First-principles data

According to ωB97M-V//ωB97X-D3(BJ), gaseous SeI⁺ (triplet, cation of: selenium monoiodide) (remark: the singlet is spin-contaminated, so the true gap is probably about twice this) has a ΔE$_{elec}$(singlet − triplet) of 0.27 eV. At the optB88-vdW//rev-vdW-DF2 level, SiH3CH2CHCH2 adsorbed on Ni/Si-terminated NiSi(010) (axes b < a < c) (remark: the same calculation in rev-vdW-DF2 missed its lab check) shows a ΔE$_{ads}$ (negative for stable adsorption) of -2.50 eV and an E$_{f}$ [CH$_{4}$(g)/SiH$_{4}$(g)/H$_{2}$(g) reference] of 0.50 eV.